Computed values

gaseous nHexNH2, name: hexylamine by G0W0@ωB97X-D3(BJ)//ωB97X-D3(BJ) (remark: not checked against measurements) => ionization energy of occupied level 17, counted from the highest, degenerate levels grouped 20.7 eV, ionization energy of occupied level 18, counted from the highest, degenerate levels grouped 22.6 eV, ionization energy of occupied level 19, counted from the highest, degenerate levels grouped 24.3 eV, ionization energy of occupied level 20, counted from the highest, degenerate levels grouped 25.5 eV, ionization energy of occupied level 21, counted from the highest, degenerate levels grouped 27.8 eV